DFT results

## triclinic As₂BaCdO₇ in P1̄, triclinic, (010) face
band alignment in G0W0 (on r²SCAN's bands) results
IP (G0W0, most stable surface): 8.79 eV
E_vac − E_CBM (G0W0, most stable face): 3.24 eV

## Zn2SeS in P-4m2, (100) surface
band alignment in G0W0 (on r²SCAN's bands) results
IP (G0W0, most stable surface): 6.99 eV
EA (G0W0): 3.86 eV

## monoclinic Cs₂F₄O₂Te in C2/m, monoclinic, (001) face
band alignment in G0W0 (on r²SCAN's bands) results
remark: about 0.9 eV more on a face of like energy
IP (G0W0, most stable surface): 8.09 eV
EA (G0W0): 1.16 eV

## hexagonal GaLuO₃ in P6₃cm, hexagonal, (112̄0) face
band alignment in G0W0 (on r²SCAN's bands) results
IP (G0W0, most stable surface): 7.92 eV
EA (G0W0): 2.61 eV

## monoclinic As₂O₃ (arsenic(III) oxide) in P2₁, monoclinic, (001) face
band alignment in G0W0 (on r²SCAN's bands) results
IP (G0W0, most stable surface): 7.47 eV
EA (G0W0): 1.79 eV

## cubic pyrochlore scandium pyrogermanate, (110) face
band alignment in G0W0 (on r²SCAN's bands) results
IP (G0W0, most stable surface): 8.42 eV
EA (G0W0): 1.96 eV

## KLaTiO4 in P4/nmm, (001) surface
band alignment in G0W0 (on r²SCAN's bands) results
IP (G0W0, most stable surface): 5.07 eV
EA (G0W0): 0.37 eV

## monazite-type strontium selenate, (010) face
band alignment in G0W0 (on r²SCAN's bands) results
remark: about 0.4 eV more on a face of like energy
IP (G0W0, most stable surface): 9.50 eV
EA (G0W0): 2.15 eV